DFT results

YAu11Ga (C2/m) | DFT-r2SCAN | real part of the dielectric constant at a wavelength of 633 nm -12 | imaginary dielectric function ε_2(633 nm) 13
Mg2Zn3Ga8 (C2/m, No. 12) | DFT-r2SCAN | real part of the dielectric constant at a wavelength of 633 nm -17 | imaginary dielectric function ε_2(633 nm) 45
Ca4Ga3Si (Pmm2) | DFT-r2SCAN | real part of the dielectric constant at a wavelength of 633 nm 6.6 | imaginary dielectric function ε_2(633 nm) 17
La2RuCuZn (P21/m, No. 11) | DFT-r2SCAN | real part of the dielectric constant at a wavelength of 633 nm -3.1 | imaginary dielectric function ε_2(633 nm) 26
TaRuB (Pmma) | DFT-r2SCAN | real part of the dielectric constant at a wavelength of 633 nm 15 | imaginary dielectric function ε_2(633 nm) 27
LuPtGa (Pnma, No. 62) | DFT-r2SCAN | real part of the dielectric constant at a wavelength of 633 nm -1.5 | imaginary dielectric function ε_2(633 nm) 11
Sc4Rh12P (Im-3m, No. 229) | DFT-r2SCAN | real part of the dielectric constant at a wavelength of 633 nm -4.7 | imaginary dielectric function ε_2(633 nm) 21
Ca4Cu3Ag (Pmm2) | DFT-r2SCAN | real part of the dielectric constant at a wavelength of 633 nm -8.9 | imaginary dielectric function ε_2(633 nm) 12
La5Au (P4/mmm, No. 123) | DFT-r2SCAN | real part of the dielectric constant at a wavelength of 633 nm -8.4 | imaginary dielectric function ε_2(633 nm) 22
Sr2Rh2Cd (Immm) | DFT-r2SCAN | real part of the dielectric constant at a wavelength of 633 nm -1.2 | imaginary dielectric function ε_2(633 nm) 14
Sc3HfZn4 (P4/mmm, No. 123) | DFT-r2SCAN | real part of the dielectric constant at a wavelength of 633 nm 2.5 | imaginary dielectric function ε_2(633 nm) 20
Sc4RhZn3 (Pmmm) | DFT-r2SCAN | real part of the dielectric constant at a wavelength of 633 nm -1.0 | imaginary dielectric function ε_2(633 nm) 15